First-principles data

Crystal & Space group & Theory & Result \\
\hline
V4InC2S & P-6m2 & r2SCAN meta-GGA & interband part of Im ε(ω) at a photon energy of 0.5 eV 71; interband part of Im ε(ω) at a photon energy of 0.75 eV 45; interband part of Im ε(ω) at a photon energy of 1 eV 40; interband part of Im ε(ω) at a photon energy of 1.25 eV 26; interband part of Im ε(ω) at a photon energy of 1.5 eV 24; interband part of Im ε(ω) at a photon energy of 2 eV 18 \\
Mn2Pt8P & #123 & r2SCAN meta-GGA & interband part of Im ε(ω) at a photon energy of 0.5 eV 76; interband part of Im ε(ω) at a photon energy of 0.75 eV 45; interband part of Im ε(ω) at a photon energy of 1 eV 36; interband part of Im ε(ω) at a photon energy of 1.25 eV 30; interband part of Im ε(ω) at a photon energy of 1.5 eV 32; interband part of Im ε(ω) at a photon energy of 2 eV 27 \\
BaNi3Sn2 & #194 & r2SCAN meta-GGA & interband part of Im ε(ω) at a photon energy of 0.5 eV 49; interband part of Im ε(ω) at a photon energy of 0.75 eV 29; interband part of Im ε(ω) at a photon energy of 1 eV 20; interband part of Im ε(ω) at a photon energy of 1.25 eV 13; interband part of Im ε(ω) at a photon energy of 1.5 eV 12; interband part of Im ε(ω) at a photon energy of 2 eV 10 \\
ScNbMn4 & #160 & r2SCAN meta-GGA & interband part of Im ε(ω) at a photon energy of 0.5 eV 45; interband part of Im ε(ω) at a photon energy of 0.75 eV 31; interband part of Im ε(ω) at a photon energy of 1 eV 33; interband part of Im ε(ω) at a photon energy of 1.25 eV 32; interband part of Im ε(ω) at a photon energy of 1.5 eV 28; interband part of Im ε(ω) at a photon energy of 2 eV 24 \\
TiMo2Se2S4 & #156 & r²SCAN+rVV10 & interband part of Im ε(ω) at a photon energy of 3 eV 14; interband part of Im ε(ω) at a photon energy of 5 eV 11 \\
MnPd2Pt5 & #139 & r2SCAN meta-GGA & interband part of Im ε(ω) at a photon energy of 3 eV 13; interband part of Im ε(ω) at a photon energy of 5 eV 4.9 \\
ordered Zr0.8Ti0.2Ru & #123 & r2SCAN meta-GGA & interband part of Im ε(ω) at a photon energy of 3 eV 25; interband part of Im ε(ω) at a photon energy of 5 eV 15 \\
RbInTe & #63 & r²SCAN+rVV10 & interband part of Im ε(ω) at a photon energy of 3 eV 6.2; interband part of Im ε(ω) at a photon energy of 5 eV 5.9 \\
NaCu4Sb2 & #166 & r2SCAN meta-GGA & interband part of Im ε(ω) at a photon energy of 3 eV 12; interband part of Im ε(ω) at a photon energy of 5 eV 7.3 \\
Hf & P63/mmc & r2SCAN meta-GGA & interband part of Im ε(ω) at a photon energy of 3 eV 14; interband part of Im ε(ω) at a photon energy of 5 eV 7.4 \\
FeNiRhGa & #216 & r2SCAN meta-GGA & interband part of Im ε(ω) at a photon energy of 0.5 eV 40; interband part of Im ε(ω) at a photon energy of 0.75 eV 16; interband part of Im ε(ω) at a photon energy of 1 eV 10; interband part of Im ε(ω) at a photon energy of 1.25 eV 8.1; interband part of Im ε(ω) at a photon energy of 1.5 eV 12; interband part of Im ε(ω) at a photon energy of 2 eV 22 \\
La2Pt3Ga4Sn & #115 & r2SCAN meta-GGA & interband part of Im ε(ω) at a photon energy of 0.5 eV 63; interband part of Im ε(ω) at a photon energy of 0.75 eV 39; interband part of Im ε(ω) at a photon energy of 1 eV 29; interband part of Im ε(ω) at a photon energy of 1.25 eV 24; interband part of Im ε(ω) at a photon energy of 1.5 eV 19; interband part of Im ε(ω) at a photon energy of 2 eV 17 \\
Nb12Pd3In & Pmmm & r2SCAN meta-GGA & interband part of Im ε(ω) at a photon energy of 0.5 eV 125; interband part of Im ε(ω) at a photon energy of 0.75 eV 92; interband part of Im ε(ω) at a photon energy of 1 eV 73; interband part of Im ε(ω) at a photon energy of 1.25 eV 56; interband part of Im ε(ω) at a photon energy of 1.5 eV 43; interband part of Im ε(ω) at a photon energy of 2 eV 31 \\
PtAu2Zn8 & #12 & r2SCAN meta-GGA & interband part of Im ε(ω) at a photon energy of 3 eV 12; interband part of Im ε(ω) at a photon energy of 5 eV 4.6 \\
LiNiCo2F8 & #65 & r²SCAN+U & interband part of Im ε(ω) at a photon energy of 3 eV 0.38; interband part of Im ε(ω) at a photon energy of 5 eV 0.68 \\
Ca2SnN & Cmcm & r2SCAN meta-GGA & interband part of Im ε(ω) at a photon energy of 3 eV 10; interband part of Im ε(ω) at a photon energy of 5 eV 6.3 \\